Computed values

Pb3CdS2Se2 (space group R3m), As substituting for S (next to 3 Cd and 3 Pb), 1 in 8 by vdW-DF (remark: doubtful: the moment doesn't fit the electron count, so bands are partly filled on this k-mesh) => calculated max. energy gap near EF 0.672 eV, calculated E_gap (HOMO-LUMO) 0.000 eV
VCoGe (space group Pnma), (100) facet, t_film = 6.0 Å by r2SCAN+rVV10 => work function φ 3.6 eV
ordered Ga0.25Al0.75As0.75Sb0.25 (space group P3m1), neutral Al_Sb, supercell of 32 atoms by r2SCAN+D4 => calculated E_gap (HOMO-LUMO) 0.000 eV
Li3Tl2Br5 (space group C2/m), (010) facet, t_film = 6.3 Å by PBEsol => conduction band minimum below the vacuum level 2.9 eV
Sc2Rh5B2Si (space group P4/mbm), Bi substituting for Si, 1 in 4 by r2SCAN => substitution energy 2.4 eV
NiAl3 (space group Pnma), (001) surface, 4.8 Å film by PBEsol => surface energy 1.3 J/m2
HfTi2NbN4 (space group P4mm), neutral Ti_Nb, supercell of 32 atoms by HSE06 => DOS near EF (about ±0.4 eV) 0.332 states/eV per atom
Ti2CuAl3 (space group P6_3/mmc), neutral Ti_Al, 36-atom cell, chemical potentials of the pure elements by MACE-MPA-0 (machine-learned potential) => formation energy E_f 0.9 eV
Ca3Al2O6 (C3A) (space group I4/mmm), (101) facet, t_film = 7.2 Å by WC (remark: doubtful: it includes the strain energy of another functional's geometry) => surface energy 1.1 J/m2
YNi2B2C (yttrium nickel borocarbide) (space group I4/mmm) by r2SCAN+rVV10 (remark: doubtful: it includes the strain energy of another functional's geometry) => heat of formation -0.6 eV atom⁻¹
Ni4Au2Sn7 (space group C2/m), (100) facet, t_film = 13.2 Å by HSE06 => DOS near EF (about ±0.2 eV) 0.356 states/eV per atom
TiCl2 (space group R3m), sheet, 3 layers by rVV10 => directional harmonic mean hole mass ⟨1/mh*⟩⁻¹ 0.665 m_e
Ni3AuSb8 (space group R-3), neutral Sb_Ni, supercell of 48 atoms by r2SCAN => average nearest-neighbor outward relaxation at the defect site 0.323 Å, largest displacement of a host atom 0.339 Å
KAgCO3 (silver potassium carbonate) (space group Pcca) by SevenNet-0+D3(BJ) (machine-learned potential) => heat of formation -1.4 eV atom⁻¹
TiSn2O6 (space group P4_2/mnm), Cl_O (site 2 of 2), site fraction 1/24 by PBEsol+U => calculated max. energy gap near EF 1.798 eV, calculated E_gap (HOMO-LUMO) 0.000 eV
V13Pd3 (space group Amm2), neutral Pd-on-V antisite (site 2 of 7), 32-atom cell by r2SCAN => average nearest-neighbor outward relaxation at the defect site 0.026 Å, largest displacement of a host atom 0.059 Å
V3W3Ge2 (space group R32), (10-10) surface, 9.8 Å film by vdW-DF3-opt2 => work function φ 4.5 eV
Y2PdCuAl4 (space group Amm2), (010) facet, t_film = 4.2 Å by HSE06 => calculated band-gap energy 0.0 eV
ordered In0.4Ga0.2Al0.4As (space group Imm2), (010) facet, t_film = 6.2 Å by HSE06 => surface energy 0.7 J/m2
C40 chromium disilicide, Y_Cr, site fraction 1/9 by r2SCAN => a-axis length 4.499 Å, lattice parameter c 6.367 Å, doped-site bond distance d_avg, averaged over the 10 nearest neighbours 2.662 Å, relative variation of the volume per atom 6.974 %
ordered Ba0.75Ca0.25RuO3 (space group Amm2) by SevenNet-0 (machine-learned potential) => speed of sound (shear waves, polycrystal) 2.698 km s⁻¹, θD from elastic constants 382.8 K
YC (yttrium monocarbide) (space group C2/m) by HSE12s => calculated band-gap energy 0.0 eV
Zr4RuOs3Fe4Sn4 (space group P-43m) by HSE06 => volume per atom 16 Å³ per atom
RbCo3O6 (space group C2/m), (010) facet, t_film = 16.8 Å by HSE06 (remark: doubtful) => work function φ 5.7 eV
GaAl3PSb3 (space group R3m), neutral Al vacancy (site 2 of 3), 32-atom cell, from the pure elements by PET-OMAD-S (machine-learned potential) => formation energy E_f 2.1 eV
YSc2In3Te6 (space group C2/m) by r2SCAN+rVV10 => calculated E_gap (HOMO-LUMO) 0.000 eV
Cu2CdGeSe2S2 (space group Fmm2) by HSEsol (remark: doubtful: it includes the strain energy of another functional's geometry) => ΔE_mix vs. I-42m Cu2CdGeSe4 and I-42m Cu2CdGeS4 7.417 meV atom⁻¹
Cu5Al, (10-10) film, ~8 Å thick ({11-20} of the parent hexagonal lattice), outermost Cu replaced by Co by PBEsol => DOS near EF (about ±0.2 eV) 0.905 states/eV per atom, spin polarization around the Fermi energy -61.39 %, largest local spin magnetic moment μ_spin 1.588 Bohr magnetons
MgCu4Zn3 (space group P4/mmm), Ga substituting for Zn (site 3 of 3), 1 in 12 by r2SCAN => substitution energy 0.0 eV
ordered Mg0.5Cd0.5S0.5Se0.5 (space group P3m1), (11-20) facet, t_film = 8.3 Å by LDA => calculated band-gap energy 2.1 eV
ScCr2AlO6 (space group R3) by LDA+U => largest local spin magnetic moment μ_spin 2.854 Bohr magnetons
Ta2SnO6 (space group C2/c), Fe_Sn, site fraction 1/4 by PBEsol => substitution energy 1.9 eV